crystal  symmetry  case  method  remark  result
trigonal Al5GaAs6  P3m1, trigonal  -  DFT-PBE  -  hole effective mass m_h* harmonically averaged over directions 0.206 m0
monoclinic Ti3GeO8  Cm, monoclinic  +3% biaxial strain in the (100) plane  DFT-PBEsol  doubtful  hole effective mass m_h* harmonically averaged over directions 1.965 m0
monoclinic PtSnS4  P2/m, monoclinic  +2% biaxial strain in the (001) plane, other dimensions held  PBE+D3(BJ)  -  hole effective mass m_h* harmonically averaged over directions 0.558 m0; E_strain 5.643 meV/atom; avg. in-plane stress (+ = tension) 2.248 GPa
monoclinic ordered Sc0.125Al0.875N  Cm, monoclinic  +4.5% shear strain between [100] and [001]  DFT (LDA)  -  hole effective mass m_h* harmonically averaged over directions 0.814 m0
Ga2AlP3  P63mc  -  optB88-vdW  -  hole effective mass m_h* harmonically averaged over directions 0.267 m0
trigonal ordered Ga0.625Al0.375Te  P3m1, trigonal  -  DFT-r2SCAN  -  hole effective mass m_h* harmonically averaged over directions 0.266 m0
tetragonal Ti2PbSrO6  P4/mmm, tetragonal  -1% biaxial strain in the (001) plane  DFT-PBEsol  doubtful  hole effective mass m_h* harmonically averaged over directions 0.812 m0
orthorhombic SnTi2GeO8  Cmm2, orthorhombic  -  TPSS  -  hole effective mass m_h* harmonically averaged over directions 1.620 m0